First-principles data

[r²SCAN+rVV10] pristine Ta(110), W atom (in Cl3W; bonded to 3 Cl, and to 4 Ta of the surface) of the adsorbed product of the step WCl4* → WCl3* + Cl* (earlier: WCl5 dissociates at its bond to Cl), 0.81 nm⁻² coverage (remark: the product may have lower forms): shortest W–Cl bond length = 2.53 Å, length of the longest tungsten–chlorine bond = 2.75 Å, shortest W(adsorbate)–Ta(surface) bond length = 2.54 Å, d_max(W–Ta_surf) = 3.08 Å, height above the topmost non-hydrogen atom of the adsorbate-free surface = 1.8 Å